Computed values

- ilmenite-type TiSnO3 (space group R-3): DFT-r2SCAN share of Sn s in the valence edge 43 %
- SnBr2 (space group P42/mnm): r2SCAN+rVV10 share of Sn s in the valence edge 35 %
- Ba$_2$SnWO$_6$ (space group Fm$\bar{3}$m, no. 225): DFT-r2SCAN share of Sn s in the valence edge 41 %